First-principles data

r2SCAN gives β-K2CO3 [C2/c] a highest polar longitudinal frequency of 1513 cm-1.

r2SCAN predicts that KLaO2 [R-3m] has a highest polar longitudinal frequency of 490 cm-1.

r2SCAN and r2SCAN+rVV10 gives LaAgGeTe3 [P2_1/m] a highest polar longitudinal frequency of 167 cm-1.

r2SCAN predicts that A-type Pr2O3 [P-3m1] has a highest polar longitudinal frequency of 582 cm-1.

r2SCAN predicts that Sr2ZnSnO5 [Cmc2_1] has a highest polar longitudinal frequency of 606 cm-1.

r2SCAN+U+rVV10 and HSE06 predicts that NH4Ni(HCO2)Cl2 [C2/c] has a highest polar longitudinal frequency of 3422 cm-1.

r2SCAN+rVV10 and HSE06 predicts that Cs2CoSe2 [Ibam] has a highest polar longitudinal frequency of 246 cm-1.

r2SCAN and HSE06 gives Ba6PtRu2O12Cl2 [P-3m1] a highest polar longitudinal frequency of 775 cm-1.